Calculated properties

crystal; symmetry; method; remark; formation energy from the elements [eV atom⁻¹]
Nb4Ta2TiZrGe4; I4mm; DFT-r2SCAN; -; -0.50
HfAg2Cs2SeS3; P1; DFT-PBEsol; -; -1.06
ZrNiAuAl intermetallic; P-3m1; DFT-PBEsol; -; -0.64
RhZn2Ga intermetallic; P4/mmm; r2SCAN-L; doubtful: it includes the strain energy of another functional's geometry; -0.29
GaAgSTe; I2_12_12_1; DFT (LDA); doubtful: it includes the strain energy of another functional's geometry; -0.36
Ta3NbPt; Cm; DFT-r2SCAN; -; -0.30
Ta6PtSn intermetallic; Pm-3; DFT-HSE06; doubtful: it includes the strain energy of another functional's geometry; -0.26
ErMnCo4 intermetallic; F-43m; DFT-PBEsol; -; -0.05
CoBiSe (cobalt bismuth selenide); Pmn2_1; WC; doubtful: it includes the strain energy of another functional's geometry; -0.24
Sr4ZnAu intermetallic; P4/mmm; DFT-r2SCAN; -; -0.26
BaLaZn2Si2; P-3m1; DFT-r2SCAN; -; -0.60
LaLuZrGa2 intermetallic; I-4m2; r2SCAN+SOC; -; -0.48
MgAu2SiTe4; I-4; DFT-PBEsol; -; -0.17
TaTiW2 intermetallic; Fm-3m; DFT-PBEsol; -; -0.02
BaMgTe2 (barium magnesium telluride); R3m; rSCAN; doubtful: it includes the strain energy of another functional's geometry; -1.42
Ta2CoRu5 intermetallic; I4/mmm; r2SCAN+rVV10; doubtful: it includes the strain energy of another functional's geometry; -0.15